DFT results

MgSc3Au2 [P4/mmm] was studied in r2SCAN+SOC, where its energy of formation equals -0.63 eV per atom.
Within LDA, the neutral point defect Si_Au (site 1 of 3) in Sr2Au4ZnSi3 [P-4m2] (30-atom cell) is found to have a density of states within about 0.4 eV of the Fermi level of 0.383 states/eV per atom.
The point defect Se_Cl in Cs2TlRhCl6 [Fm-3m] (1 in 24) was studied in SOGGA11-X (remark: doubtful), where its computed widest gap near the Fermi level equals 3.232 eV and its computed gap between filled and empty levels equals 3.232 eV.
Within rMS-RPBEl, Al2NP [P-4m2] (remark: doubtful: the average over energy may be far from the value at the Fermi level itself, and can even change the other way) is found to have a density of states within about 0.4 eV of the Fermi level of 0.135 states/eV per atom.
The (101) face of HfTi2Al4 [I4/mmm] (16.6 Å film) was studied in r2SCAN, where its computed band gap equals 0.00 eV.
Within PBEsol, KMnCl3 [P21/m] (remark: not the ground state) is found to have a computed band gap of 1.67 eV.
Within HSE06, the (11-20) face of TlCdSbBr6 [P312] (14.3 Å film) is found to have an electron affinity of 3.32 eV.
The point defect Au_Rh in Sr5RhAg2 [P-1] (1 in 4) was studied in vdW-DF3-opt2, where its density of states within about 0.4 eV of the Fermi level equals 0.635 states/eV per atom.
Within HISS, the neutral point defect V_Mo in Ta2WMoN4 [P2/m] (32-atom cell) is found to have a density of states within about 0.4 eV of the Fermi level of 0.243 states/eV per atom.
The (010) surface of AgCdInSe3 [Cm] (8.5 Å film) was studied in MACE-MPA-0+D3(BJ) (machine-learned potential), where its surface energy equals 0.43 J/m².
A neutral H interstitial in HfTi2GeO8 [Pm] (24-atom cell, from the pure elements) was studied in rSCAN (remark: doubtful: it includes the strain energy of another functional's geometry), where its defect formation energy equals 0.94 eV.
Within vdW-DF2, As substituting for S (5-fold site) in Y2OS2 [P21/c] (1 in 16) is found to have a computed widest gap near the Fermi level of 1.506 eV and a computed gap between filled and empty levels of 0.390 eV.
The (110) face of IrCo2Ga [F-43m] (8.2 Å film) was studied in PBEsol+DMFT, where its computed band gap equals 0.00 eV.
The neutral point defect V_Ga in Zr4GaAl [P4/mcc] (24-atom cell, from the pure elements) was studied in MACE-MPA-0 (machine-learned potential), where its defect formation energy equals 2.63 eV.
Within r2SCAN+rVV10, an ultrathin sheet of ZrReSe4 [C2/m] (1 layer) is found to have a mean distance to the nearest neighbour of 2.559 Å, a height between the outermost atoms of 3.611 Å, a lattice constant a of 6.943 Å and a lattice constant b of 12.17 Å.
Within MACE-MPA-0 (machine-learned potential), Sc2C3N6 [C2/m] is found to have an energy of formation of -0.74 eV per atom.